Simulation summary

La<sub>2</sub>ScInO<sub>6</sub> (#123)
functional: MACE-MPA-0 (machine-learned potential)
volume: 14.0 Å^3/atom

ordered Cd<sub>0.25</sub>Zn<sub>0.75</sub>Se (#215), -0.8% biaxial strain in the (001) plane
functional: DFT (PBEsol)
conduction-band effective mass: 0.08 mₑ